compound & case & theory & remark & result \\
\hline
antipolar orthorhombic (Pbca) ZrO2 with Ba on 6.25% of the cation sites and compensating vacancies on 3.12% of the O sites & clamped to the polar phase's (001) plane at 0% biaxial strain, in its own lowest orientation, one quasi-random Zr30Ba2O62 cell & r²SCAN+rVV10 & - & Ba effective coordination number 7.3; average bond distance of Ba to its bonded neighbors 2.645 Å; Zr effective coordination number 6.5; average bond distance of Zr to its bonded neighbors 2.143 Å; O effective coordination number 3.2; average bond distance of O to its bonded neighbors 2.142 Å \\
potassium- and Nb-codoped perovskite BaTiO3 (2 K for Ba, 2 Nb for Ti, 8 f.u.) & Cm (No. 8), one SQS, σij = 0 & r²SCAN+rVV10 & not checked against measurements & effective coordination number (ECoN) of Ba 11.8; maximum displacement of barium atoms from their ideal sites 0.12 Å; average length of the bonds to titanium 1.942 Å; minimum bond length around Ti 1.813 Å; effective coordination number (ECoN) of Ti 4.9; maximum displacement of titanium atoms from their ideal sites 0.23 Å \\